Task: estimate the transition-state theory with Eckart tunneling on PW6B95-D3(BJ)//ωB97X-D3(BJ) result for the gas-phase ligand exchange Rh(Me-amd)(CO)2 + BH3 → RhH(CO)2 + BH2N(C(CH3)(NCH3))(CH3) (Me-amd: N,N'-dimethylacetamidinate) (remark: not checked against measurements; in ωB97M-V at 300 °C it's limited by collisions, so only an upper bound; overstated, as the saddle lies below the reactants; the pair may be trapped as a complex).
Answer: log10 of the rate constant in cm³ molecule⁻¹ s⁻¹ (100 °C, high-pressure limit) -9.2, log10 of the rate constant in cm³ molecule⁻¹ s⁻¹ (200 °C, high-pressure limit) -9.2, log10 of the rate constant in cm³ molecule⁻¹ s⁻¹ (300 °C, high-pressure limit) -9.1 and log10 of the rate constant in cm³ molecule⁻¹ s⁻¹ (400 °C, high-pressure limit) -9.1

Task: estimate the transition-state theory on rev-vdW-DF2//r²SCAN+rVV10 result for acetylacetone (enol) adsorbed on bare W(110) (1.13 nm² cell, gas at 10 Pa) (remark: this method missed its lab check on desorption).
Answer: log10 of the equilibrium fractional coverage by the intact molecule, ignoring reactions (250 °C) 0.0

Task: estimate the rev-vdW-DF2//r²SCAN+rVV10 result for tetrakis(dimethylamido)hafnium adsorbed on a full inhibitor layer of butylamine (bound by BuNH2 → C4H11N*; 1.7 per nm²) on non-crystalline Si3N4 with 4.3 surface NH2 and 4.3 surface NH per square nanometer (A = 1.16 nm² per cell) (remark: not checked against measurements; one patch of a glass that a learned potential made; the reference layer relaxed to a lower form; the slab has a lower form).
Answer: molecular adsorption energy (negative if bound) -0.90 eV

Task: estimate the rev-vdW-DF2 result for the Si-terminated Mo3Si(110) slab with one S atom substituted for Si in its uppermost atomic plane (remark: this method missed its lab check on pure metals).
Answer: substitution energy (S taken from gaseous H2S minus H2, Si returned to solid Si) -1.07 eV and segregation energy (from the like site 3.2 Å deep, negative if this site is favored) -3.13 eV

Q: What does PBE0-D3(BJ)//ωB97X-D3(BJ) give for the product complex of the gas-phase ligand exchange Hf(CH3O)4 + Si2H6 → HfH(CH3O)3 + CH3OSiH2SiH3 (singlet) (remark: not checked against measurements)?
A: The enthalpy at 298 K relative to the separated reactants is 23.5 kJ/mol.

Q: What does r²SCAN ΔSCF give for a nearest-neighbor Sb_Si–Bi_Si pair in diamond cubic silicon (charge 0, atom: Bi with 3 Si at 2.64 to 2.65 Å and 1 Sb at 3.14 Å, part of the defect) (remark: such values missed their lab check, which had only other elements; one k-point can split like atoms by about 0.3 eV; the frozen core may make Bi's shifts too large)?
A: The core-level Bi 4f binding-energy shift (relative to Bi on Si's site at charge +1) is -0.94 eV, the initial-state part of the Bi 4f shift (relative to Bi on Si's site at charge +1) is -0.87 eV and the final-state (screening) part of the Bi 4f shift (relative to Bi on Si's site at charge +1) is -0.07 eV.

Task: estimate the HSE06+rVV10 on r²SCAN+rVV10 geometries result for single V atom on a freestanding h-BN sheet, one layer thick, with one B atom removed (remark: the same calculation in r2SCAN+rVV10 missed its lab check).
Answer: binding energy (at its deepest site, against the free atom, positive if bound) 10.46 eV, energy relative to the free atom (at the transition state for passing through) -9.26 eV, energy relative to an adatom on the pristine sheet (at its deepest site) -9.91 eV and energy relative to an adatom on the pristine sheet (at the transition state for passing through) -8.71 eV

Q: What does PBE0-D3(BJ)//ωB97X-D3(BJ) give for dissociative electron attachment to gas-phase ZrCl4(THF) yielding ZrCl4⁻ and tetrahydrofuran (thf: tetrahydrofuran) (remark: not checked against measurements)?
A: The thermochemical threshold energy at 0 K is -0.70 eV.

Task: estimate the r²SCAN with HSE06 band edges result for interstitial Al in zinc-blende GaP (F-43m) (remark: a lower state may be missing; the guest may have taken a host atom's site; an unsure finite-size correction).
Answer: transition level above valence band (+3/+1) 0.57 eV and transition level below conduction band (+3/+1) 1.69 eV

Task: estimate the r2SCAN result for a Ga atom (neighbours O at 1.84, 1.86, 1.86 and 1.87 Å; nearest metal In at 3.01 Å; 2.39 Å from the defect) at interstitial H (charge +1; as a hydroxyl; nearest metals Ga at 2.4 Å, Ga at 2.5 Å, In at 2.7 Å, Ga at 2.8 Å and In at 3.5 Å) in a-InGaZnO4 (low density, 5.53 g/cc) (remark: such values missed their lab check; a learned potential made the glass).
Answer: quadrupole coupling C_Q of ⁷¹Ga -16.9 MHz and field-gradient asymmetry η 0.69

Task: estimate the PBEsol on HSE06 geometries result for a vacancy of O in HfSiO4 (I41/amd) (charge -1, spin 1/2, about Cs symmetry, nucleus: Si with 4 O at 1.59 to 1.64 Å, 3.16 Å from the atom with the most spin) (remark: this charge is never the stable one; the isotropic part lacks core polarization).
Answer: isotropic ²⁹Si hyperfine coupling a -25.7 MHz and axial ²⁹Si hyperfine coupling b (A∥ = a + 2b) -1.88 MHz

Q: What does r²SCAN ΔSCF on r²SCAN+rVV10 geometries give for a Cl atom (in Cl3Hf; bonded to Hf) of the adsorbed product of the step HfCl4 → HfCl3* + Cl* on clean wurtzite ZnO(10-10) (coverage = 0.75/nm2) (remark: not checked against measurements; the product may have lower forms)?
A: The core-level Cl 2p3/2 binding-energy shift (relative to Cl bonded to Hf in gaseous HfCl4) is -1.34 eV, the initial-state part of the Cl 2p3/2 shift (relative to Cl bonded to Hf in gaseous HfCl4) is -0.08 eV and the final-state (screening) part of the Cl 2p3/2 shift (relative to Cl bonded to Hf in gaseous HfCl4) is -1.26 eV.

Q: What does r²SCAN+rVV10 give for a surface Mo atom (bonded to O and 10 Mo, and to O and C of the adsorbate; 1.2 Å below the adsorbate-free surface's top heavy atom; one of 2 alike) beside intact adsorbed RuCpEt(CO)2 on half-monolayer (2×1) phase of O in triply coordinated sites on Mo(110) (coverage = 0.89/nm2)?
A: The bond length Mo-O is 2.07 Å, the shortest bond length Mo-Mo is 2.61 Å, the longest bond length Mo-Mo is 3.27 Å, the bond length Mo-O (to the adsorbate) is 2.18 Å and the bond length Mo-C (to the adsorbate) is 2.34 Å.

Q: What does DD-r²SCAN give for Ca_Si in 4H-silicon carbide (k configuration on the Si sublattice, M(q = +1) = 1 μ_B, M(q = 0) = 2 μ_B) (remark: the spin is unsure; may be a broken-symmetry spin state; such values missed their lab check)?
A: The relaxation energy (charge +1, from the geometry of charge 0) is 0.42 eV, the Huang Rhys factor (charge +1, from the geometry of charge 0) is 7.7, the effective phonon energy (charge +1, along the +1/0 configuration coordinate) is 47 meV, the relaxation energy (charge 0, from the geometry of charge +1) is 0.32 eV, the Huang Rhys factor (charge 0, from the geometry of charge +1) is 5.9 and the effective phonon energy (charge 0, along the +1/0 configuration coordinate) is 46 meV.

Q: What does r²SCAN+rVV10 give for Pca21-phase Hf0.5Zr0.5O2 with germanium on 3.12% of its cation sites and charge-uncompensated vacancies on 1.56% of its O sites (0 GPa, Zr16Hf15GeO63 quasirandom supercell, single configuration) (remark: not checked against measurements)?
A: The Hill bulk modulus is 202 GPa and the Hill shear modulus is 108 GPa.

Q: What does LDA give for a (100) superlattice of rutile TiO2 and SiO2 (1 and 3 cation planes in turn, stress-free, space group P2/m, the ideal rutile cell's axes) (remark: the same calculation in PBEsol on the r2SCAN+rVV10 structure missed its lab check)?
A: The optical permittivity along a is 4.24, the optical permittivity along b is 4.38 and the optical permittivity along c is 5.21.

Task: estimate the HSE06 result for Co_Hf in monoclinic hafnium oxide (charge -2, spin 3/2, about C1 symmetry, nucleus: O with 2 Hf at 1.98 to 2.00 Å and 1 Co at 2.16 Å, 2.16 Å from the atom with the most spin).
Answer: net p spin on the atom (in its PAW sphere) 0.031 electrons

Q: What does r²SCAN+rVV10//rev-vdW-DF2 give for the reaction Ru(EtCp)2(g) + 5 H2(g) → Ru(s) + 7 C2H4(g) (remark: this method missed its lab check, putting depositions too far uphill)?
A: The electronic reaction energy is 2.46 eV, the reaction free energy with each gas at 1 bar (200 °C) is 1.15 eV, the reaction free energy with each gas at 1 bar (300 °C) is 0.77 eV and the reaction free energy with each gas at 1 bar (400 °C) is 0.42 eV.

Task: estimate the r²SCAN+rVV10//rev-vdW-DF2 result for surface-bound PtCl2(CO) on PtSi (011) in the b < a < c axis setting, Si-terminated (remark: the same calculation in rev-vdW-DF2 missed its lab check).
Answer: formation energy (against Pt(s), CH4(g), H2O(g), HCl(g) and H2(g)) 0.00 eV

Task: estimate the r²SCAN+rVV10 result for S substituting for Al at the coincidence interface of NiAl(110) with two sheets of graphene (a single solute atom per 1.04 nm², 9:20 in-plane cell ratio, misoriented by 30°, graphene strained 0.8%/-1.2%) (remark: the same calculation in r2SCAN missed its lab check; an idealized interface, with no sites tried inside the graphene).
Answer: Rice-Wang change in the work of separation per solute atom (negative if embrittling) (solute on the NiAl fracture surface) -0.03 eV and change in the work of separation per area (solute on the NiAl fracture surface) 0.00 J/m²

Task: estimate the HSE06 (relaxed in HSE06) result for self-trapped holes (a peroxide at charge +2) in amorphous In-Ga-Zn oxide (In:Ga:Zn = 3:1:2) (remark: a learned potential made the glass; not checked against measurements, and a related check on crystals missed).
Answer: standard deviation over sites at the top of the valence band of the transition level (+2/0) 0.15 eV, standard deviation over sites at the top of the valence band of the transition level (+2/+1) 0.35 eV, standard deviation over sites at the top of the valence band of the transition level (+1/0) 0.23 eV, standard deviation over sites at the top of the valence band of the transition level above valence band (+2/0) 0.11 eV, standard deviation over sites at the top of the valence band of the transition level above valence band (+2/+1) 0.31 eV and standard deviation over sites at the top of the valence band of the transition level above valence band (+1/0) 0.18 eV

Task: estimate the ωB97M-V//ωB97X-D3(BJ) result for the gas-phase dissociative electron attachment e⁻ + CH2FBr → CH2F⁻ + Br (remark: not checked against measurements).
Answer: thermochemical threshold energy at 0 K 2.66 eV

Task: estimate the r²SCAN-D4//ωB97X-D3(BJ) result for the gas-phase ion-pair formation e⁻ + Nb(NMe2)5 → Nb(NMe2)4⁺ + NMe2⁻ + e⁻ (remark: not checked against measurements).
Answer: thermochemical threshold energy at 0 K 6.42 eV

Q: What does ωB97X-D3(BJ) give for gaseous SeHBr⁺ (doublet, cation of: bromohydridoselenium)?
A: The harmonic wavenumber (mode 1 of 3 in ascending order) is 383 cm-1, the harmonic wavenumber (mode 2 of 3 in ascending order) is 814 cm-1 and the harmonic wavenumber (mode 3 of 3 in ascending order) is 2418 cm-1.

Task: estimate the r2SCAN result for a free-standing 0.71 nm thick (111) film of Al3Sc (Pm-3m) (3 atomic layers, with 3.5 H atoms/nm² adsorbed in an ordered layer on the top face, 300 K, current along [1-21]) (remark: not checked against measurements).
Answer: ballistic conductance per width 3.26 G₀/nm, ballistic conductance per cross-sectional area 0.357 ×10¹⁵ S/m², ratio to the bulk's ballistic conductance per area 0.635 and ratio to the bulk's conductivity (at the same constant relaxation time) 0.346

Q: What does ωB97X-D3(BJ) give for the transition state of the gas-phase reaction MoO2Br2 + SiF(OH)(OSiH3)2 → MoO2(OSiF(OSiH3)2)Br + HBr (singlet path; second reactant: a molecular model of a silanol beside a fluoride; surface modeled: silica)?
A: The Mo-Br distance (breaking bond) is 2.85 Å, the Mo-Br Mayer bond order (breaking bond) is 0.50, the H-O distance (breaking bond) is 1.39 Å, the H-O Mayer bond order (breaking bond) is 0.20, the Mo-O distance (forming bond) is 2.00 Å and the Mo-O Mayer bond order (forming bond) is 0.59.

Task: estimate the rev-vdW-DF2//r²SCAN+rVV10 result for the reaction [C6H6N]* + HfCl4 → Cl* + [C6H6N]HfCl3 at a full inhibitor layer of aniline (bound by aniline → C6H6N* + H*; 4.5 per nm²), less one molecule per cell, on clean (001) surface of C54-type TiSi2 (A = 1.57 nm² per cell) (remark: not checked against measurements; from a constrained structure, not a true saddle; the products lie above the transition state; the slab has a lower form).
Answer: transition-state energy (relative to the separated reactants) -0.13 eV

Q: What does r2SCAN give for an O atom (bonded to 1 In, 1 Ga and 2 Zn at 1.90 to 2.16 Å) in amorphous indium gallium zinc oxide with an atomic ratio of In:Ga:Zn = 3:1:1 (sample 1, generated by quenching, no defect introduced) (remark: such values missed their lab check; a learned potential made the glass)?
A: The quadrupole coupling C_Q of ¹⁷O is 1.49 MHz and the field-gradient asymmetry η is 0.79.

Task: estimate the r²SCAN+rVV10//rev-vdW-DF2 result for CH2OH adsorbed on NiSi(111) exposing both Ni and Si atoms (remark: the same calculation in rev-vdW-DF2 missed its lab check).
Answer: formation energy (against CH4(g), H2O(g) and H2(g)) 0.50 eV

Task: estimate the r²SCAN on r²SCAN+rVV10 geometries result for a surface Al atom (bonded to 3 O, and to O of the adsorbate; 0.5 Å above the adsorbate-free surface's top heavy atom) beside reacted acetylacetone (enol) (split into C5H7O2 (on Al) and H (on O)) on bare α-Al2O3(0001) (coverage 0.73 per nm²) (remark: other products may be lower).
Answer: Bader charge of Al (ground state) 2.49 e and Bader charge of Al (with the core hole, counting its charge) 2.98 e

Task: estimate the ωB97M-V//ωB97X-D3(BJ) result for the gas-phase dissociative electron attachment e⁻ + CO(OH)2 → HOCO2 + H⁻ (parent molecule: carbonic acid) (remark: not checked against measurements).
Answer: thermochemical threshold energy at 0 K 3.93 eV

Task: estimate the r²SCAN+rVV10 on rescaled PBEsol geometries result for the B step (close-packed, with a triangular microfacet) on the (111) surface of cobalt disilicide (CoSi2) (fluorite structure, unreconstructed, full Si-Co-Si trilayer termination, single-layer step on vicinal (221), terrace width 10.8 Å, second most stable edge in PBEsol at midpoint chemical potentials, lowest-coordinated edge atom 4-fold Si, 1 excess Si per period relative to bulk and terraces) (remark: rough, as it depends on the slab's thickness; such dipoles came out smaller than the few measured ones).
Answer: step dipole moment per period (positive if it lowers the work function) 0.005 D